DFT results

AgInSiSe4 (I-4, #82) by at 0 K, r²SCAN => largest clamped Pockels coefficient r 6.88 pm/V, largest clamped n³r 113.7 pm/V, clamped n³r over the permittivity along the field in the best direction 11.78 pm/V
Tl2Hg3Se4 (C2/c, #15) by r²SCAN+rVV10 => lowest optical vibration at Γ 19 cm⁻¹, highest vibration at Γ, with the longitudinal shift 238 cm⁻¹